Calculated properties

crystal; symmetry; case; method; remark; result
free-standing HfO2 slab (parent phase: antipolar orthorhombic Pbca, orientation: (001), cation layers: 6); -; Miller indices referred to a 10.0 × 5.2 × 5.0 Å cell, clean surfaces, 2 Gd substituting for Hf and 1 O vacancy per 52 Å² cell, dopants in the central layers; one-shot HSE06 on r2SCAN+rVV10 orbitals and geometries; "not checked against measurements; includes a rearrangement of a face"; E_sol (from bixbyite Gd2O3, releasing m-HfO2) 0.336 eV per Gd
In-Ga-Zn oxide (amorphous, 3:2:1 metal atomic ratio); -; "Ga atom (bonded to 4 O; 3.79 Å from the defect) at interstitial H (charge -1; as a hydroxyl; nearest metals Ga at 2.4 Å, In at 2.8 Å, In at 3.0 Å, In at 3.2 Å and Ga at 3.2 Å)"; HSE06 on r2SCAN geometries; "such values missed their lab check; a learned potential made the glass; it may ionize in a larger cell; metals trap two of the electrons, and in HSE06 such forms are almost never as stable as charge +1; includes a lasting rearrangement of the glass"; C_Q (e²qQ/h) of ⁷¹Ga 18.4 MHz
interstitial W atom in normal-density a-SiO2 generated by bond switching; -; q = 0, cell-to-cell mean; DD-PBE0 on r2SCAN geometries; "not checked against measurements; the glass is a bond-switching model; a lower path may be missing; an electronic state is unsure"; migration barrier over 10 Å from the lowest-energy site 3.75 eV
F-terminated wurtzite ZnO(10-10) with 11.9 F/nm²; -; ligand transfer F* + Ga(CH3)3 → CH3* + GaF(CH3)2, which hands CH3 to a top Zn atom (originally bonded to 4 F and 1 O), 1.34 nm^2 surface supercell; r2SCAN+rVV10; "not checked against measurements; the surface is metastable, as it has a lower form"; "ΔE_min of the bound states found relative to the separated reactants -1.62 eV; reaction energy from the most strongly bound state found to the separated products 1.85 eV"
Co(CO)2(ads) → Co(CO)(ads) + CO(ads) on mixed-terminated (Al/Co) CoAl(110); -; -; harmonic transition-state theory on optB88-vdW//rev-vdW-DF2; "the same calculation in rev-vdW-DF2 missed its lab check on barriers; a ligand is bound by another atom than usual"; "decadic logarithm of the forward rate coefficient in s⁻¹ at 200 °C 7.2; decadic logarithm of the forward rate coefficient in s⁻¹ at 300 °C 8.2; decadic logarithm of the forward rate coefficient in s⁻¹ at 400 °C 8.9"
the reaction WO2Cl2(g) + 8/3 BH3(g) → W(s) + 2/3 BCl3(g) + 2 BH2OH(g) + H2(g); -; -; rev-vdW-DF2; this method missed its lab check, putting depositions too far uphill; "ZPE-uncorrected reaction energy (electronic energies only) -3.70 eV; reaction free energy ΔG(T = 200 °C, pi = 1 bar for each gas) -3.36 eV; reaction free energy ΔG(T = 300 °C, pi = 1 bar for each gas) -3.33 eV; reaction free energy ΔG(T = 400 °C, pi = 1 bar for each gas) -3.30 eV"
Si–N bond cleavage by aqueous OH⁻ in the silicon nitride cluster model Si(OH)3-NHSi(NH2)3; -; 3 additional explicit water molecules, 1 M etchant, associative mechanism; LC-ωPBE-D3(BJ)/SMD//B3LYP-D4; this method missed its lab check; "Gibbs energy change ΔG for forming the prereaction complex from the separated reactants at 25 °C 7.8 kJ mol⁻¹; Gibbs free energy of the first transition state (Si-O bond formation) relative to the separated reactants at 25 °C 49.7 kJ mol⁻¹; relative Gibbs energy of intermediate 1 (adduct, 25 °C, separated reactants = 0) 29.4 kJ mol⁻¹; ΔG of TS2 vs. separated reactants (H transfer, 25 °C) 57.1 kJ mol⁻¹; relative free energy at 25 °C of the adduct formed as the second intermediate, with the sum of the isolated reactants set to zero 37.6 kJ mol⁻¹; Gibbs free energy of TS3 (Si-N bond cleavage and H transfer) relative to the separated reactants at 25 °C 43.4 kJ mol⁻¹"
H-transfer step from adsorbed NHNH to the Rh(100) surface, NHNH* → NHN* + H*; -; -; harmonic transition-state theory on RPBE//rev-vdW-DF2; -; "decadic logarithm of the forward rate coefficient in s⁻¹ at 200 °C 3.0; decadic logarithm of the forward rate coefficient in s⁻¹ at 300 °C 4.8; decadic logarithm of the forward rate coefficient in s⁻¹ at 400 °C 6.2; log10 of the reverse rate constant in s⁻¹ at 300 °C, per site at unit coverages 4.0; base-10 logarithm of the reactive sticking coefficient at 300 °C 0.0"
4H-silicon carbide; -; Ga_Si–Si_C, 4H polytype, charge 0, spin 1/2, on the hexagonal site of Si and the quasi-cubic site of C, about Cs symmetry, nucleus: Si with 3 C at 1.87 to 1.88 Å and 1 Si at 2.15 Å, 2.15 Å from the atom with the most spin, mean of 2 alike; r2SCAN on HSE06 geometries; the isotropic part lacks core polarization; "²⁹Si isotropic hf coupling (Axx + Ayy + Azz)/3 5.53 MHz; A_dip(²⁹Si) (A∥ = A_iso + 2A_dip) -2.65 MHz"
hydroxyl-covered (0001) face of alpha-Al2O3 with 15.3 bridged OH groups/nm²; -; "band of the bend of CH bonded to two C and Hf (mixed with the C-C stretch of CH bonded to two C; C-C stretch of CH3 bonded to C; the 3rd highest in wavenumber of 8 such; one mode per cell) at the reacting site after the step O-H* + Hf(MeCp)2Me(OMe) → O-Hf(MeCp)2(OMe)* + CH4, supercell cross-section 1.4 nm²"; r2SCAN+rVV10; "such values missed their lab check in r2SCAN+rVV10; the product may have lower forms"; harmonic wavenumber 1221 cm⁻¹
(100) HfF4 with one additional HfF4 unit; -; reaction Hf(C2H5)3* + F* + C2H6(g) → Hf(C2H5)4* + HF(g) at the added Hf atom (originally bonded to 6 F), 1.52 nm^2 surface supercell; RPBE//r2SCAN+rVV10; not checked against measurements; reaction energy for uptake of the ligand 3.45 eV
interstitial O near the interface of amorphous HfO2 on amorphous InGa3Zn2O8; -; 0.3 Å into the amorphous InGa3Zn2O8 from interface 1, bonded to 1 O + 2 Zn at charge +1, bonded to 2 Hf + 2 Zn at charge -2; HISS; "one site in one model; includes a wider rearrangement of the stack; not converged with the cell's size; the same calculation in HSE06 missed its lab check"; effective U for charge state 0 0.32 eV
Cl-atom loss on electron ionization of gaseous HfCl4(CO) (products: HfCl3(CO)⁺ + Cl + 2 e⁻); -; -; CCSD(T)//ωB97X-D3(BJ); not checked against measurements; reaction threshold energy from thermochemistry at 0 K 11.81 eV
MgZnO2 (Pmc21) with Ge on 12.5% of the Zn sites (2.6×10²¹ cm⁻³); -; ordered alloy, periodic array of neutral dopants, at the undoped r2SCAN lattice, second-lowest competing form, site symmetry 1; r2SCAN meta-GGA; not checked against measurements; "energy relative to the preferred form with site symmetry m 0.29 eV; mean Ge nearest-neighbour bond length 2.182 Å; shortest bond length around Ge 1.930 Å; d_max(Ge–NN) 2.925 Å; deviation of the germanium position from the ideal site 0.10 Å"
reaction Ni(tmeda)Cl2* + SiI3* → Ni(tmeda)Cl* + SiClI3* on Ni/Si-terminated NiSi(010) (axes b < a < c); -; tmeda: tetramethylethylenediamine; harmonic transition-state theory on optB88-vdW//rev-vdW-DF2; "the same calculation in rev-vdW-DF2 missed its lab check on barriers; an adsorbate has partly split; the surface itself rearranges; a reactant or product has no intact minimum; further bonds break past the saddle"; "log10 of the forward rate coefficient in s⁻¹ per surface site at 200 °C, for unit coverages of the reactants 5.6; log10 of the forward rate coefficient in s⁻¹ per surface site at 300 °C, for unit coverages of the reactants 6.8; log10 of the forward rate coefficient in s⁻¹ per surface site at 400 °C, for unit coverages of the reactants 7.6"
wurtzite gallium(III) nitride; P63mc; Mn_Ga–Sn_Ga, charge 0, spin 5/2, about C1 symmetry, nucleus: Ga with 4 N at 1.90 to 1.96 Å, 3.17 Å from the atom with the most spin, mean of 2 alike; PBEsol on HSE06 geometries; -; "⁶⁹Ga quadrupole coupling constant -10.2 MHz; spin density integrated over the atom's Voronoi cell 0.013 electrons"
OH adsorbed on Mo(321) precovered with 1.8 acac per nm²; -; 1.67 nm² cell, acac: acetylacetonate; RPBE//rev-vdW-DF2; "the same calculation in rev-vdW-DF2 missed its lab check on clean surfaces; the layer has a lower arrangement that the search missed; the clean surface's cell may differ in width"; change in adsorbate binding energy from the clean surface (positive = weakened, negative = strengthened) 0.15 eV
first intermediate in the aqueous cleavage of the Si-O bond of SiF3-OSiH3 (a cluster model of SiO2) by NH2OH (by its O); -; "3 further explicit waters, etchant at 1 mol/L, associative path; at this point: adduct"; ωB97M-V/SMD//B3LYP-D4; -; "Wiberg bond index (WBI) for the Si-O bond to the departing group 0.72; partial charge on the central Si from IAO population analysis 2.03 e; IAO charge q(O) of the leaving atom -1.03 e"
α-cristobalite SiO2(101) with 4.9 single silanols per nm²; -; band of the Si-O stretch of OH bonded to Si (one mode per cell) at the reacting site after the step O-H* + GaMe3 → O-GaMe2* + CH4, 1.6 nm² cell; DFT (PBEsol); "not checked against measurements; the product may have lower forms"; IR intensity per cell from the dynamic dipole normal to the surface 45 km/mol
gas-phase ligand exchange MoO2(acac)2 + SiH2Cl2 → MoO2(acac)Cl + SiH2ClOC(CH3)(CHC(CH3)(O)); -; acac: acetylacetonate; transition-state theory with Eckart tunneling on r2SCAN-D4//ωB97X-D3(BJ); "not checked against measurements; part of the path wasn't followed, so the barrier may be higher"; "base-10 logarithm of the limiting high-pressure rate constant k∞ in cm³ molecule⁻¹ s⁻¹ at 100 °C -28.1; base-10 logarithm of the limiting high-pressure rate constant k∞ in cm³ molecule⁻¹ s⁻¹ at 200 °C -25.6; base-10 logarithm of the limiting high-pressure rate constant k∞ in cm³ molecule⁻¹ s⁻¹ at 300 °C -23.9; base-10 logarithm of the limiting high-pressure rate constant k∞ in cm³ molecule⁻¹ s⁻¹ at 400 °C -22.6"
β-Si3N4(0001) slab with 6.0 NH2 and 6.0 NH surface sites per nm²; -; "reaction N-AlEt2* + NH3 + NH3 → N-AlEt(NH2)* + C2H6 + NH3 (co-reactant's ligand exchange; following N-H* + AlEt3 → N-AlEt2* + C2H6; the grafted Al is bonded to one N and two NH2 of the surface), slab area 1.50 nm² per cell"; RPBE//r2SCAN+rVV10; "r2SCAN+rVV10 missed its lab check on barriers; other bonds change too"; transition-state energy above the adsorbed reactants 1.30 eV
reaction Ni(CH2CHCH2)(Cp)* → Ni(CH2CHCH2)* + (Cp)* on Ni-terminated δ-Ni2Si(100) (axes b < a < c) precovered with 4.8 I per nm²; -; cell cross-section 1.05 nm^2; harmonic transition-state theory on optB88-vdW//rev-vdW-DF2; "the same calculation in rev-vdW-DF2 missed its lab check on clean surfaces' barriers; the layer rearranges into a higher form than its reference, and a lower one may exist; may be too fast, as any rise to the separated fragments isn't counted"; "decadic logarithm of the forward rate coefficient in s⁻¹ at 200 °C 0.1; decadic logarithm of the forward rate coefficient in s⁻¹ at 300 °C 2.1; decadic logarithm of the forward rate coefficient in s⁻¹ at 400 °C 3.4; log10 of the unblocked reaction probability per gas-surface encounter at 300 °C (no blocking by the layer) -6.8"
amorphous In-Ga-Zn oxide (In:Ga:Zn = 1:3:2); -; O atom (neighbours Ga at 1.87 Å (which has 4 O), Zn at 2.02 Å (5 O), Zn at 2.04 Å (4 O)), defect-free, quenched sample 7, 1 eV broadening, energy scale calibrated to ZnO's measured peak; r2SCAN with half a core hole; "not checked against measurements; a learned potential made the glass"; "X-ray absorption cross-section σ at O K-edge peak 1 of 4 1.43 Mb; O K-edge XANES peak height (absolute cross section, 2nd of 4 peaks) 0.95 Mb; O K-edge NEXAFS cross section at the 3rd of 4 maxima 0.71 Mb; maximum cross-section of the 4th of 4 peaks in the O K-edge absorption spectrum 0.53 Mb"
formation of [Zr(HPO4)(OH)(H2O)4]⁺(aq) from [Zr(H2PO4)(OH)(H2O)6]²⁺(aq) with release of H⁺ and 2 H2O into solution; -; ligand, in any protonation state: phosphate; r2SCAN-D4/SMD//B3LYP-D4 with 12 explicit outer waters; "the same calculation in ωB97M-V/SMD missed its lab check; the method's mean absolute error on like measurements is 2.6 log units"; pK_a at 25 °C -3.6